Simulation summary

| Compound | Symmetry | Functional | Remark | Magnetization M [μB/atom] |
|---|---|---|---|---|
| ScIr3 | P4/mmm | DFT-r2SCAN | - | 0.00 |
| orthorhombic AsFe2Mg | Cmcm | DFT-r2SCAN | the magnetic order is undecided | 1.30 |
| Ti2GeO6 | P42/mnm | DFT-r2SCAN | - | 0.00 |
| cubic HfSn | P2_13 | DFT-r2SCAN | - | 0.00 |
| rhombohedral Ca7Fe2O10 | R-3m | r2SCAN+U | - | 0.00 |
| cubic Cl2Co | Fm-3m | r2SCAN+rVV10 | - | 0.00 |
| La2Co2O5 | Ima2 | DFT-HSE06 | - | 0.00 |
| orthorhombic O6Os2Ra | Amm2 | DFT-r2SCAN | - | 0.00 |
| anti-Ruddlesden-Popper Sr4P2O | I4/mmm | DFT-PBE | - | 0.00 |
| cubic AuGd2Pd | Fm-3m | DFT-PBE | - | 0.00 |
| rhombohedral MnO | R-3m | r2SCAN+U | - | 0.00 |
| Pa2USi | I4/mcm | DFT-r2SCAN | the magnetic order is undecided | 0.00 |
| Mn2Fe4As3 | Amm2 | DFT-PBE | - | 1.28 |
| zircon LuO4V | - | DFT-PBE | - | 0.00 |
| LaNiSi2 | Cmcm | DFT-r2SCAN | - | 0.00 |
| monoclinic C2Cd3I4Se2 | Pm | DFT-HSE06 | - | 0.00 |
| cubic F6LiNaPb2 | Fm-3m | r2SCAN+rVV10 | - | 0.00 |
| orthorhombic LiO4TiV | Pmc2_1 | DFT-r2SCAN | - | 0.29 |
| Bi3Ga2Te3Br9 | Cm | r2SCAN+D4 | - | 0.00 |
| OsSeS | P213 | DFT-PBE | - | 0.00 |
| rhombohedral BaC2CdO6 | R-3 | DFT-r2SCAN | - | 0.00 |
| cubic BeCr2O4 | Fd-3m | DFT-PBE | - | 0.00 |
| CaZr(BO3)2 | P63/m | DFT-r2SCAN | - | 0.00 |
| tetragonal AcNbO6Ra2 | I4/m | r2SCANh | - | 0.00 |